Calculated properties

Formula, System, Functional, Remark, Dissociation energy at 0 K [eV]
gas-phase dissociation NiF(iPr-amd)⁻ → Ni(iPr-amd) + F⁻, "iPr-amd: N,N'-diisopropylacetamidinato", ωB97M-V//ωB97X-D3(BJ), not checked against measurements, 2.83